{"compound": "B2 NiAl", "system": "(110) facet, 4.1 Å film", "method": "PBE", "density of states within about 0.2 eV of the Fermi energy [states/eV per atom]": 0.733}
{"compound": "In3Al2As5", "space_group": "R3m", "system": "(11-20) surface, 6.3 Å film", "method": "r2SCAN", "calculated band gap [eV]": 0.75}
{"compound": "ordered GaSb0.5As0.25P0.25", "space_group": "P-42m, #111", "method": "LDA", "maximum zone-centre vibrational frequency of the computational cell [cm^-1]": 324.9, "mixing energy relative to Ga4As3P and Ga4Sb3P in the P-43m structure [meV per atom]": 18.08}
{"compound": "In3PAsSb", "space_group": "P3m1, #156", "method": "PBEsol", "volume [Å³ per atom]": 29.3}
{"compound": "CdTe", "system": "(110) facet, 11.4 Å film", "method": "Stillinger-Weber (force field)", "surface energy γ [J m-2]": 0.55}
{"compound": "ordered Cd0.5Zn0.5S", "space_group": "P3m1, #156", "method": "Stillinger-Weber (force field)", "volume [Å³ per atom]": 22.1}
{"compound": "Sn2GeSeTe2", "space_group": "P21/m, #11", "method": "PW91", "remark": "doubtful: the gap is so narrow that the bands may be inverted", "mh* (harmonic average over directions) [mₑ]": 0.060}
{"compound": "As2Te3", "system": "ultrathin sheet", "method": "HSE06", "valence band maximum below the vacuum level [eV]": 5.12}